Computed values

compound, case, method, remark, longitudinal surface stress along the 6.17 Å edge of the surface cell (negative if compressive) [N/m], diagonal component of the surface stress tensor perpendicular to the 6.17 Å lattice vector (tension taken as positive) [N/m], unsigned shear surface stress along the cell's 6.17 Å side [N/m]
free-standing (110) film of 10 cation layers cut from zinc blende (F-43m) AlN, "planes indexed in a 4.4 × 4.4 × 4.4 Å lattice, (2×2) surface mesh, loading of 5 H2O/54 Å² on each face", r2SCAN+rVV10, not checked against measurements, 1.18, -0.16, 0.00